Calculated properties

film of titanium aluminide (101) on zirconia (111) (baddeleyite type) by r2SCAN+rVV10 with HSE06 band edges => electron barrier 1.08 eV
film of ytterbium (111) on hafnium disulfide (0001) by r2SCAN+rVV10 => shortest distance across 2.72 Å, interface dipole -2.25 eV
a-B₀.₆Ta₀.₄O₁.₉/4H-SiC interface by r²SCAN (remark: a learned potential made the glass) => insulator density 4.281 g/cm³, insulator's optical permittivity 2.887
1L gallium telluride on a thallium (10-10) electrode by r2SCAN+rVV10 => unrelaxed work of separation 0.348 J/m², spacing 3.028 Å, work function of the contact 3.675 eV, change of vacuum level on adding the sheet 0.258 eV
P-6m2 MoC(11-20) on Pm-3n W(110) by r2SCAN+rVV10 => work of separation 5.49 J/m², shortest distance across 1.98 Å, contact potential 0.21 eV
film of ditantalum boride (001) on lanthanum monosulfide (100) by r2SCAN+rVV10 => work of separation 2.15 J/m², shortest distance across 3.09 Å, contact potential 3.51 eV
scandium monosilicide (001)/trigonal silica (10-10) contact by r2SCAN+rVV10 with HSE06 band edges (remark: this method failed a lab check: a barrier's change between two metals on one substrate) => electron barrier 2.84 eV, hole barrier 5.03 eV
In₀.₈₁₂₅Ga₀.₁₈₇₅As₀.₅P₀.₅/indium phosphide heterostructure on InP(001) by HSE06 + spin-orbit coupling => electron barrier from the first layer into the second 0.184 eV, hole barrier from the first layer into the second 0.262 eV, calculated first layer's gap 0.938 eV, calculated second layer's gap 1.384 eV